compound & space group & theory & remark & result \\
\hline
Ir4Si5 & P21/m & r2SCAN+SOC & The undoped crystal's own electrons and holes change the coefficient by 10 μV/K or more up to 10²¹ per cm³ at 300 K, up to 10²¹ at 600 K and up to 10²¹ at 900 K, and the second set's often at heavier doping and lower temperature too. Those values, of which some even have their sign reversed, hang on the overlap, and on giving electrons and holes the same relaxation time. HSE06 gives these bands no gap & undoped Seebeck coefficient at 300 K in the density-of-states scattering model -8 μV K⁻¹; undoped Seebeck coefficient at 600 K in the density-of-states scattering model -16 μV K⁻¹; undoped Seebeck coefficient at 900 K in the density-of-states scattering model -23 μV K⁻¹ \\
indium tin sulfide (In$_2$SnS) & I$\bar{4}$2d & r2SCAN+SOC & The undoped crystal's own electrons and holes change the coefficient by 10 μV/K or more up to 10¹⁹ per cm³ at 300 K, up to 10²⁰ at 600 K and up to 10²⁰ at 900 K, and the second set's often at heavier doping and lower temperature too. Those values, of which some even have their sign reversed, hang on the gap, and on giving electrons and holes the same relaxation time. r2SCAN can close a real gap. HSE06 gives these bands a gap of 0.25 eV & undoped Seebeck coefficient at 300 K in the density-of-states scattering model -21 μV K⁻¹; undoped Seebeck coefficient at 600 K in the density-of-states scattering model -12 μV K⁻¹; undoped Seebeck coefficient at 900 K in the density-of-states scattering model -11 μV K⁻¹ \\
TiBaN2 & P4/nmm, tetragonal & HSE06+SOC & - & undoped Seebeck coefficient at 900 K in the density-of-states scattering model -936 μV K⁻¹ \\
hafnium disulfide & P2$_1$/m & r2SCAN+SOC & - & undoped Seebeck coefficient at 900 K in the density-of-states scattering model -630 μV K⁻¹ \\